At the PBEsol ΔSCF on r²SCAN+rVV10 geometries level, a surface Zr atom (bonded to 6 O, and to F of the adsorbate; 1.2 Å below the adsorbate-free surface's top heavy atom) beside intact adsorbed SF6 on bare monoclinic ZrO2(-111) (coverage 0.75 per nm²) (remark: its lab check passed, but had no case like this; less sure for a transition metal in a compound) shows a Zr 3d5/2 relative binding energy (substrate line set to zero) of 0.17 eV.